r2SCAN+rVV10 predicts that an O atom (in C4H13N2O3Si; bonded to O and C) of the adsorbed product of the step O-SiH(NMe2)2* + O3 → O-SiH(NMe2)(NMeCH2-OOOH)* (earlier: SiH(NMe2)3 binds at O-H and loses NMe2 as HNMe2) on α-cristobalite SiO2(101) with 4.9 single silanols per nm² (coverage 0.61 per nm²) (remark: the product may have lower forms) has a bond length O-O of 1.45 Å, a bond length O-C of 1.46 Å and a height above the adsorbate-free surface's top heavy atom of 1.6 Å.

r2SCAN+rVV10 predicts that an O atom (in C4H10AlO4; bonded to O and C) of the adsorbed product of the step O-AlMe(OiPr)* + O3 → O-AlMe(OCMe2-OOOH)* (earlier: AlMe2(OiPr) monomer binds at O-H and loses Me as CH4) on surface-hydroxylated (0001) α-Al2O3 (areal density of bridging OH = 15.3 nm⁻²) (surface coverage 0.73 nm⁻²) (remark: the product may have lower forms) has a bond length O-O of 1.42 Å, a bond length O-C of 1.47 Å and a height above the adsorbate-free surface's top heavy atom of 4.2 Å.